Simulation summary

Formula; Space group; System; expt.; Theory; Remark; Result
β-Y2Si2O7; C2/m; -; -; PBE0; without LO-TO splitting; highest Γ-point phonon frequency 1088 cm⁻¹
BiScTe3; R3m; -; -; MPB, on r²SCAN with the gap of HSE06; -; shortest wavelength with anomalous dispersion in a waveguide 945 nm
hexagonal FeInO3; P63/mmc; -; -; r2SCAN; -; magnetic moment per atom 0.00 μ_B/atom
CuZn2AlTe4; I-42m; -; -; r²SCAN+rVV10; -; "r2SCAN phonon thermal conductivity in the a direction at 300 K from Boltzmann transport theory 12.61 W/mK; lattice thermal conductivity along the b axis at 300 K (BTE, r2SCAN) 12.61 W/mK; lattice contribution to the c-axis thermal conductivity at 300 K from Boltzmann transport theory at the r2SCAN level 12.29 W/mK; r2SCAN BTE mean free path Λ_50 at 50% thermal conductivity accumulation at 300 K 224.8 nm; mean κ_lat at 300 K with no phonon–isotope scattering (r2SCAN phonon BTE) 12.84 W/mK; four-phonon (4ph) share of scattering among the phonons responsible for heat transport at 300 K from the Peierls–Boltzmann equation in r2SCAN 16.6 %"
Zn2TeS; Cm; (010) slab; -; r²SCAN+rVV10; -; VBM depth below vacuum 5.78 eV
beta-platinum dioxide; Pnnm; -; -; TASK; -; excess of the minimum direct energy gap over E_g (DFT, TASK functional) 0.23 eV
CuPN2; I-42d; -; -; Boltzmann equation in r²SCAN+rVV10; -; "fraction of the phonon thermal conductivity carried by interband tunneling at 300 K (r2SCAN BTE) 2.00 %; κ_ph anisotropy ratio (max/min, 300 K, r2SCAN-BTE) 1.26; r2SCAN BTE phonon thermal conductivity κ_ph in the direction of poorest heat conduction at 300 K 15.36 W/mK; r2SCAN BTE mode-averaged phonon linewidth normalized by frequency at 300 K 2.20 %; average κ_L at 300 K (BTE, r2SCAN) 16.68 W/mK"
stannite-type Cu2HgSiTe4; -; -; -; r²SCAN+rVV10 with the gap of HSE06, with independent particles; -; "optical constant k of the film at 193 nm 2.08; film refractive index at 193 nm 1.98"
indium titanate; Pnma; window: 580 850; -; r2SCAN; -; "frequency of the strongest IR mode between 580 and 850 cm⁻¹ 610 cm⁻¹; band strength A of the most intense infrared absorption within 580–850 cm⁻¹ 2389 km/mol per formula unit; ΣI_IR/V (580–850 cm⁻¹) 30.83 km/mol per Å³; strength of the most intense infrared absorption line from 580 to 850 cm⁻¹, normalised to the whole-spectrum total 25 %; maximum zone-center phonon frequency without the nonanalytic correction 812 cm⁻¹"
Hf2AsTe2; R-3m; -; -; r²SCAN+rVV10; -; bulk modulus B_0 43 GPa
CsAuP; Cmce; (041) surface; -; r²SCAN+rVV10; -; surface energy per unit area 0.41 J/m2
pseudowollastonite-type strontium germanate; -; -; SrGeO3 (perovskite, Pm-3m): static permittivity 100 (approximate, powder compact, capacitance at 100 kHz, decompressed high-pressure phase, far-IR reflectivity and capacitance); r²SCANh; -; static dielectric constant 7.8
Sn3Te; P4/mmm; -; -; Ziman's formula (on r²SCAN's electron-phonon coupling, with PBEsol's spin-orbit correction); -; phonon-limited TCR at 300 K (r2SCAN, including any SOC correction) 0.342 % per K
delafossite AgScO2; R-3m; -; -; r2SCAN; -; largest principal value of the lattice thermal conductivity tensor at 300 K calculated with the r²SCAN functional 29.29 W/mK
Mn3FeCo4; P4/mmm; -; -; time-dependent r²SCAN; -; main EELS peak energy (TDDFT) 25.5 eV
InGeTe3; R-3; -; -; r²SCAN+rVV10; -; magnetic moment per atom 0.00 μ_B/atom
NaSn2As2; R-3m; -; -; r²SCAN+rVV10; -; "Drude plasma frequency for E ∥ a 3.06 eV; intraband plasma frequency for b-axis polarisation 3.06 eV; c-axis plasma frequency 1.97 eV; largest principal value of the plasma frequency tensor 3.06 eV"
CsHg3Bi; Cmcm; -; -; r²SCAN+rVV10; -; E_f -0.25 eV atom⁻¹
Zr2TiN; Immm; -; -; r2SCAN; -; ρ_ph(300 K) along the best-conducting direction (r2SCAN, SOC-corrected where applicable) 21.87 micro-ohm cm
SrBi4Ti4O15; Cmc21; -; -; G0W0@r²SCAN; -; calculated difference between the direct and fundamental G0W0 band gaps without excitonic effects 0.07 eV
CsHoZnTe3; Cmcm; -; band gap 2.12 eV (orthorhombic, approximate); HSE06; 4f levels left out; calculated bandgap energy 2.14 eV
Sc4SnS2; Cmcm; -; -; r2SCAN; -; magnetic moment per atom 0.00 μ_B/atom
MgCd3S4; P-43m; -; -; Boltzmann equation in the hybrid HSE06; -; "off-diagonal share of the lattice thermal conductivity at 300 K in an HSE06 BTE calculation 1.60 %; anisotropy factor κ_lat(max)/κ_lat(min) at T = 300 K from the BTE with the HSE06 hybrid functional 1.00; lattice contribution to the thermal conductivity at 300 K, minimized over direction (Boltzmann equation, HSE06 hybrid functional) 10.13 W/mK; phonon ⟨Γ/ω⟩ at 300 K (HSE06, BTE) 1.65 %; directionally averaged HSE06 κ_L at 300 K 10.1 W/mK"
Mn3Pt34O40; I4/mmm; -; -; r²SCAN+U; -; "volumetric mass density 12.53 g/cm^3; E_hull (compound itself excluded from the hull) 709 meV atom⁻¹; density of states at the Fermi energy 0.44 per eV per atom"